Computed values

compound & space group & case & functional & remark & result \\
\hline
In3GaPAs3 & P3m1 & (11-20) surface, 6.3 Å film & PET-OMAD-S (machine-learned potential) & - & surface energy 0.54 J/m2 \\
ordered Hf0.5Zr1.5SnN & P3m1 & - & r²SCAN & doubtful & density of states within about 0.4 eV of the Fermi level 0.459 states/eV per atom \\
Ni2Cu4Al9 & P-3m1 & Zn substituting for Cu (next to 8 Al and 3 Ni), 1 in 12 & r²SCAN+rVV10+SOC & - & density of states within about 0.4 eV of the Fermi level 0.219 states/eV per atom \\
TaPd9Sb2 & P4/mmm & neutral Sb vacancy defect, 24-atom cell & r²SCAN & - & density of states within about 0.4 eV of the Fermi level 0.411 states/eV per atom \\
ordered Pb2Sn0.5Ge0.5Br6 & C2/m & - & LDA & doubtful: it includes the strain energy of another functional's geometry & formation energy -1.17 eV/atom \\
ordered Sn0.75Ge0.25SSe & - & As-on-S substitution (site 3 of 4) in a sheet, 1 in 12 & r²SCAN+D3(BJ) & - & theoretical widest gap near the Fermi level 0.761 eV; theoretical gap between filled and empty levels 0.000 eV \\
Ba2AgO4 & I4/mmm & (001) surface, 12.9 Å film & LDA & - & work function 3.39 eV \\
ZrZn3 & Pm-3m & Ta-on-Zr substitution, 1 in 8 & r²SCAN+SOC & - & density of states within about 0.4 eV of the Fermi level 0.575 states/eV per atom \\
TiMnPtAl & F-43m & (1 1 0) face, 6.3 Å film & PBEsol & - & surface energy 2.24 J/m2 \\
HgZnSSe & Pm & neutral Se-on-S antisite (next to 1 Hg and 3 Zn), 32-atom cell, from the pure elements & r²SCAN & - & formation energy 0.09 eV \\
TiRh2Si & I4/mmm & (100) surface, 3.9 Å film & r²SCAN & - & work function 4.12 eV \\
ordered In0.1Ga0.1Al0.8As0.8Sb0.2 & C2 & - & r²SCAN & - & mean distance from Ga to its 4 nearest neighbours 2.538 Å; mean distance from In to its 4 nearest neighbours 2.680 Å \\
AgInSe2 & Pna21 & (100) surface, 11.0 Å film & r²SCAN+rVV10 & - & electron affinity 4.72 eV \\
SrZnAsF & P4/nmm & (1 0 0) face, 6.1 Å film & vdW-DF-C09 & - & ionization potential 3.43 eV \\
Na2ZrCl6 & R-3 & 2D sheet, 1 layer & rVV10 & - & cleavage energy 0.20 J/m2 \\
Y4O & Pm-3m & - & HSE06 & - & density of states within about 0.4 eV of the Fermi level 1.049 states/eV per atom \\
ordered WS1.5Se0.5 & Pc & 2D sheet, 2 layers & HSE03 & doubtful & electron affinity 3.41 eV \\
TaWCo3Ni3 & Amm2 & - & PBEsol & - & density of states within about 0.4 eV of the Fermi level 0.697 states/eV per atom \\
montebrasite (LiHAlPO5) & - & neutral Al vacancy defect (site 2 of 2), 36-atom cell & r²SCAN+rVV10 & - & net spin moment of the cell 3 μB \\
ScHf2N3 & P-3m1 & (11-20) surface, 9.5 Å film & PBEsol & - & surface energy 3.09 J/m2 \\
TiTa2Nb6 & C2/m & (001) surface, 5.0 Å film & PBEsol & - & surface energy 2.77 J/m2 \\
Au2In3 & P63/mmc & (0001) surface, 13.2 Å film & PET-OMAD-S (machine-learned potential) & - & surface energy 0.64 J/m2 \\
ScPdNi2 & P4/mmm & Cu-on-Pd substitution, 1 in 8 & PBEsol & - & density of states within about 0.4 eV of the Fermi level 0.934 states/eV per atom; largest spin moment on one atom 0.188 μB \\
ordered Sn0.25Ge0.75 & I-42d & Ga-on-Sn substitution, 1 in 8 & r²SCAN+SOC & - & density of states within about 0.4 eV of the Fermi level 0.126 states/eV per atom \\